DFT results

Calculations on GeAs4Te7 in P-3m1 with vdW-DF-cx yield a volumetric mass density of 6.48 g/cc and an energy relative to competing phases of 0 meV atom⁻¹.
Calculations on KPb5F11 in Amm2 with r2SCAN meta-GGA yield a volume per atom of 17 Å^3/atom.
With r2SCAN+U, we obtain for RbAuMo2F6 in Fm-3m a highest magnetic moment on any atom of 1.95 Bohr magnetons, a volume magnetization μ0M of 0.03 T, an absolute spin polarisation at the Fermi level of 0.0 % and a min(E_non-FM) − EFM of -22 meV per magnetic atom.
With DFT (PBE), we obtain for FeCoP in F-43m a total magnetic moment per atom of 1.3 μ_B/atom.